First-principles data

the cleavage of SiH4* into SiH3* and H* on the (0001) face of ruthenium predosed with 3.1 Me-amd per square nanometre (1.59 nm² cell, Me-amd: N,N'-dimethylacetamidinate) was studied in harmonic transition-state theory on optB88-vdW//rev-vdW-DF2 (remark: the same calculation in rev-vdW-DF2 missed its lab check on clean surfaces' barriers), where its log₁₀(k_−1/s⁻¹), reverse step, per site with θ = 1 for each reacting adsorbate, T = 300 °C equals 6.3.